Crystal; System; Method; Remark; ¹⁷O QCC (C_Q) [MHz]
amorphous InGaZnO4; "O atom (bonded to 2 In, 1 Ga and 1 Zn; 2.71 Å from the defect) at an O vacancy (charge 0; the missing O was bonded to 2 In and 1 Ga; nearest metals In at 1.9 Å, In at 1.9 Å, Ga at 3.0 Å, In at 3.1 Å and Ga at 3.5 Å)"; LAK on r2SCAN geometries; "such values missed their lab check; a learned potential made the glass"; 4.61